clean copper (111) surface, HfCl4 adsorbed on a full inhibitor layer of butanoic acid (bound by nPrCOOH → C4H7O2* + ½ H2; 6.1 per nm²), less one molecule per cell,, 1.48 nm² cell, gas at 10 Pa; transition-state theory on r2SCAN+rVV10 (remark: not checked against measurements; it binds more strongly between the inhibitors; rates may be too high at low temperature; with estimated vibrations); base-10 logarithm of the equilibrium fractional coverage of the intact adsorbate at 250 °C, without reactions: -10.1
amorphous SiO2 with 4.1 OH per nm², reaction O-[C5H10F3Si]* + Ru(EtCp)2 → O-Ru(EtCp)* + [C5H10F3Si]EtCp (Ru(EtCp)2 = bis(ethylcyclopentadienyl)ruthenium) at a full inhibitor layer of (dimethylamino)dimethyl(3,3,3-trifluoropropyl)silane (bound by SiMe2(C2H4CF3)(NMe2) + H* → SiC5H10F3* + C2H7N; 2.1 per nm²), less one molecule per cell,, 1.45 nm² cell, gas at 10 Pa; transition-state theory on HSE06-D3(BJ)//r2SCAN+rVV10 (remark: not checked against measurements; a higher saddle may lie on the way; an unconfirmed saddle; one patch of a glass that a learned potential made; the slab has a lower form; with estimated vibrations); log10 k_fwd (k_fwd in s⁻¹, adsorbed reactant) at 250 °C: -28.8
native cobalt oxide, modelled as wurtzite CoO(0001) with 5.7 bridging OH/nm², reaction [C4H9S]* + MoCl5 → Cl* + [C4H9S]MoCl4 at a full inhibitor layer of butanethiol (bound by BuSH + OH* → C4H9S* + H2O; 5.7 per nm²), 1.40 nm² cell, gas at 10 Pa; transition-state theory on HSE06-D3(BJ)//r2SCAN+rVV10 (remark: not checked against measurements; from a constrained structure, not a true saddle; in the adsorbed product the ligand only bridges to the surface; its electronic state is in doubt; other bonds change too; the separated products may be too high; the top may be a constrained point on the way into the layer; with estimated vibrations); log10 of the site-normalised net rate (s⁻¹) at 250 °C, parallel reactions not considered: -20.0; log10 of the site-normalised net rate (s⁻¹) at 400 °C, parallel reactions not considered: -15.7; log10 of the site-normalised net rate (s⁻¹) at 550 °C, parallel reactions not considered: -12.9
clean ruthenium (0001) surface, reaction HfCp2Me2 → C12H15Hf* + H* (by C-H scission; HfCp2Me2 = bis(cyclopentadienyl)dimethylhafnium) at a full inhibitor layer of aniline (bound by aniline → C6H6N* + ½ H2; 1.9 per nm²), less one molecule per cell,, 1.57 nm² cell, gas at 10 Pa; transition-state theory on rev-vdW-DF2//r2SCAN+rVV10 (remark: not checked against measurements; with estimated vibrations); Arrhenius activation energy of the surface reaction starting from the adsorbed state at 250 °C: 0.62 eV; log10 k_fwd (k_fwd in s⁻¹, adsorbed reactant) at 250 °C: 7.2; log10 kr (reverse reaction, kr in s⁻¹) at 250 °C: 2.8; log10 of the reaction probability at 250 °C: 0.0
amorphous Al2O3 with 7.2 OH per nm², GaCl3 adsorbed on a full inhibitor layer of aniline (bound by aniline + OH* → C6H6N* + H2O; 4.5 per nm²), 1.11 nm² cell; transition-state theory on optB88-vdW//r2SCAN+rVV10 (remark: not checked against measurements; one patch of a glass that a learned potential made; the slab has a lower form; with estimated vibrations); log10 k_des (k_des in s⁻¹) for desorption of the intact molecule at 150 °C: 12.4
amorphous Si3N4 with 4.3 NH2 and 4.3 NH per nm², reaction [C8H17O3P]H* + Ru(EtCp)2 → [C8H17O3P]Ru(EtCp)* + EtCpH (Ru(EtCp)2 = bis(ethylcyclopentadienyl)ruthenium) at a full inhibitor layer of octylphosphonic acid (bound by OctPO3H2 + NH2* → PC8H18O3* + NH3; 4.3 per nm²), less one molecule per cell,, 1.16 nm² cell, gas at 10 Pa; transition-state theory on r2SCAN+rVV10 (remark: not checked against measurements; its edge-sharing tetrahedra may be unusually reactive; one patch of a glass that a learned potential made; the reference layer relaxed to a lower form; the separated products may be too high; the slab has a lower form; with estimated vibrations); Arrhenius desorption energy E_des of the gaseous product, T = 250 °C: 1.91 eV; log10 of the prefactor of desorption of the gaseous product in s⁻¹ at 250 °C: 18.6; log10 k_des (k_des in s⁻¹) for the gaseous product at 250 °C: 0.2
clean tungsten (110) surface, reaction MoOF4 → MoOF3* + F* at a full inhibitor layer of butanethiol (bound by BuSH → C4H9S* + ½ H2; 6.1 per nm²), 1.48 nm² cell; optB88-vdW//r2SCAN+rVV10 (remark: not checked against measurements; the top may be a constrained point on the way into the layer); ETS relative to the separated reactants: 0.71 eV; TS energy on the inhibited surface relative to that on the uninhibited surface, each at its best site: 4.26 eV
clean molybdenum (110) surface, reaction ZnEt2 → ZnEt* + Et* (ZnEt2 = diethylzinc) at a full inhibitor layer of butanethiol (bound by BuSH → C4H9S* + ½ H2; 5.9 per nm²), less one molecule per cell,, 1.54 nm² cell; rev-vdW-DF2//r2SCAN+rVV10 (remark: not checked against measurements; the top may be a constrained point on the way into the layer); ETS relative to the separated reactants: 0.17 eV; TS energy on the inhibited surface relative to that on the uninhibited surface, each at its best site: 1.84 eV
bare cubic TaN(100), distorted, reaction [C2H3O2]* + Ta(NMe2)5 → NMe2* + [C2H3O2]Ta(NMe2)4* (Ta(NMe2)5 = pentakis(dimethylamido)tantalum) at a full inhibitor layer of acetic acid (bound by AcOH → C2H3O2* + ½ H2; 5.2 per nm²), 1.54 nm² cell, gas at 10 Pa; transition-state theory on rev-vdW-DF2//r2SCAN+rVV10 (remark: not checked against measurements; a structure isn't fully relaxed; from a constrained structure, not a true saddle; its electronic state is in doubt; the final products' energy is unknown; the ideal slab's distortion is peculiar to this cell; with estimated vibrations); log10 of the site-normalised net rate (s⁻¹) at 150 °C, parallel reactions not considered: -53.1; log10 of the site-normalised net rate (s⁻¹) at 250 °C, parallel reactions not considered: -44.1; log10 of the site-normalised net rate (s⁻¹) at 350 °C, parallel reactions not considered: -37.9
hydrogen-passivated Si0.5Ge0.5(100)-(2×1) surface with a single H on every dimer atom, tetrakis(ethylmethylamido)hafnium adsorbed, 1.22 nm² cell, gas at 10 Pa; transition-state theory on r2SCAN+rVV10 (remark: not checked against measurements; crowded by its periodic images; one random arrangement of the alloy); base-10 logarithm of the equilibrium fractional coverage of the intact adsorbate at 250 °C, without reactions: -8.2
model Ru native oxide: disordered RuO2 overlayer on Ru(0001), 3.8 OH per nm², reaction hexyne → C6H10* (in which the surface's O-H bond parts; hexyne = 3-hexyne), 1.57 nm² cell; rev-vdW-DF2//r2SCAN+rVV10 (remark: r2SCAN+rVV10 missed its lab check on barriers; its electronic state is in doubt; one patch of a glass that a learned potential made; the saddle covers only part of the step); activation energy from the adsorbed state: 0.78 eV; ETS relative to the separated reactants: -0.23 eV
bare TiN(100), reaction [C6H6N]* + Mo(MeCp)(CO)2(NO) → [C6H6N]Mo(MeCp)(CO)(NO)* + CO (Mo(MeCp)(CO)2(NO) = dicarbonyl(methylcyclopentadienyl)(nitrosyl)molybdenum) at a full inhibitor layer of aniline (bound by aniline → C6H6N* + ½ H2; 4.5 per nm²), less one molecule per cell,, 1.78 nm² cell; rev-vdW-DF2//r2SCAN+rVV10 (remark: not checked against measurements); reaction energy with the products still adsorbed, referenced to the separated reactants: 1.11 eV; ΔE_rxn (separated reactants → separated products): 1.24 eV